First-principles data

crystal & system & theory & remark & core-level Al 2p3/2 binding-energy shift (relative to the substrate's own line) [eV] \\
\hline
clean α-Al₂O₃(0001) & surface Al atom (bonded to 3 O, and to Br of the adsorbate; 0.5 Å above the adsorbate-free surface's top heavy atom) beside reacted HBr (split into Br (on Al) and H (on O)), adsorbed at an areal density of 0.73/nm² & PBEsol ΔSCF on r2SCAN+rVV10 geometries & its lab check passed, but had no case like this; other products may be lower & 0.09 \\